Calculated properties

A substitutional rhodium impurity at the zirconium site in m-zirconia was studied in DFT-HSE06, where its emission linewidth at 300 K for electron capture by the 0 charge state equals 0.61 eV.
Within DD-RSH-CAM, a magnesium interstitial defect in h-boron nitride (space group P63/mmc, hexagonal) (remark: a lower state may be missing; the carriers may be the host's own; this method missed its lab check on levels) is found to have a FWHM at 300 K of the luminescence from hole capture by a centre of charge +1 of 0.92 eV.
Within DD-RSH-CAM, a substitutional iron impurity at the aluminum site in α-alumina (space group R-3c, rhombohedral) (remark: this method missed its lab check on levels) is found to have a FWHM at 300 K of the luminescence from hole capture by a centre of charge -1 of 0.81 eV.
A substitutional tungsten impurity at the aluminum site in YAl3N4 (space group Cm, monoclinic) (chemically ordered alloy, 2a site, 4 N neighbors, mean bond length 1.96 Å) was studied in DFT-HSE06, where its emission linewidth at 300 K for electron capture by the +3 charge state equals 0.64 eV.
A substitutional nickel impurity at the germanium site in GeSi3 (space group P-4m2, tetragonal) (ordered phase of the alloy) was studied in DD-RSH-CAM (remark: this method missed its lab check on levels), where its emission linewidth at 300 K for electron capture by the 0 charge state equals 0.21 eV.
A substitutional titanium impurity at the zinc site in indium gallium zinc oxide (space group R3m, rhombohedral) was studied in DD-RSH-CAM (remark: this method missed its lab check on levels), where its FWHM at 300 K of the luminescence from hole capture by a centre of charge +1 equals 0.79 eV.
A substitutional gadolinium impurity at the zirconium site in zircon (ZrSiO4) was studied in DD-RSH-CAM (remark: a lower state may be missing; a charge may not be stable; this method missed its lab check on levels), where its emission linewidth at 300 K for electron capture by the 0 charge state equals 0.84 eV.
A platinum interstitial defect in zinc-blende indium phosphide (space group F-43m, cubic) was studied in DFT-HSE06 (remark: a lower state may be missing; this method missed its lab check on levels), where its emission linewidth at 300 K for electron capture by the +1 charge state equals 0.24 eV.
A substitutional titanium impurity at the aluminum site in zinc-blende aluminum phosphide was studied in DD-RSH-CAM (remark: this method missed its lab check on levels), where its emission linewidth at 300 K for electron capture by the +1 charge state equals 0.30 eV.
N on O's site in rutile SnO2 (space group P42/mnm) was studied in DD-RSH-CAM (remark: this method missed its lab check on levels), where its FWHM at 300 K of the luminescence from hole capture by a centre of charge -1 equals 0.65 eV.
A substitutional manganese impurity at the silicon site in α-silicon nitride (at the 6c position, 4 × N at ⟨d⟩ = 1.74 Å) was studied in DFT-HSE06 (remark: this method missed its lab check on levels), where its FWHM at 300 K of the luminescence from hole capture by a centre of charge -2 equals 0.69 eV.
Within DD-RSH-CAM, a substitutional boron impurity at the phosphorus site in In4AsP3 (space group P-43m, cubic) (ordered phase of the alloy) is found to have a FWHM at 300 K of the luminescence from hole capture by a centre of charge -2 of 0.27 eV.
Within DD-RSH-CAM, a substitutional hydrogen impurity at the oxygen site in ζ-niobium pentoxide (8f site, 2-fold Nb coordination, ⟨d⟩ = 1.94 Å) (remark: this method missed its lab check on levels) is found to have a FWHM at 300 K of the luminescence from hole capture by a centre of charge 0 of 0.75 eV.
A substitutional chromium impurity at the magnesium site in rock-salt magnesium oxide was studied in DD-RSH-CAM (remark: this method missed its lab check on levels), where its FWHM at 300 K of the luminescence from hole capture by a centre of charge 0 equals 0.90 eV.
A substitutional gold impurity at the carbon site in 4H-silicon carbide (space group P63mc, hexagonal) (substitutional site 2b, coordination number 4 with Si ligands, mean bond length at the site 1.88 Å) was studied in DD-RSH-CAM, where its FWHM at 300 K of the luminescence from hole capture by a centre of charge +1 equals 0.35 eV.
Within DFT-HSE06, an iron interstitial defect in zinc-blende boron arsenide (remark: a lower state may be missing; this method missed its lab check on levels) is found to have an emission linewidth at 300 K for electron capture by the +1 charge state of 0.19 eV.
Within DFT-HSE06, a copper interstitial defect in β-gallium oxide (space group C2/m, monoclinic) (remark: a lower state may be missing; this method missed its lab check on levels) is found to have an emission linewidth at 300 K for electron capture by the +2 charge state of 0.71 eV.
H on Se's site in 2H-WSe2 (space group P63/mmc) was studied in DFT-HSE06 (remark: this method missed its lab check on levels), where its FWHM at 300 K of the luminescence from hole capture by a centre of charge -1 equals 0.17 eV.
Within DFT-HSE06, Au on Hf's site in HfZrO4 (space group Cmmm) is found to have a FWHM at 300 K of the luminescence from hole capture by a centre of charge -2 of 0.76 eV.
F on Se's site in 2H-MoSe2 (space group P63/mmc) was studied in DD-RSH-CAM (remark: this method missed its lab check on levels), where its emission linewidth at 300 K for electron capture by the +1 charge state equals 0.31 eV.
Within DFT-HSE06, a copper interstitial defect in normal spinel magnesium aluminate (remark: a lower state may be missing; this method missed its lab check on levels) is found to have an emission linewidth at 300 K for electron capture by the +2 charge state of 0.84 eV.
Within DD-RSH-CAM, interstitial Mg in C (space group Fd-3m) (remark: the carriers may be the host's own; a lower state may be missing; this method missed its lab check on levels) is found to have an emission linewidth at 300 K for electron capture by the +2 charge state of 0.69 eV.
Within DFT-HSE06, a substitutional antimony impurity at the tantalum site in B-tantalum pentoxide is found to have an emission linewidth at 300 K for electron capture by the +1 charge state of 0.75 eV.
A tantalum interstitial defect in dysprosium oxide (space group Ia-3, cubic) was studied in DD-RSH-CAM (remark: a lower state may be missing; an unsure finite-size correction; a charge may not be stable; this method missed its lab check on levels), where its FWHM at 300 K of the luminescence from hole capture by a centre of charge +4 equals 0.71 eV.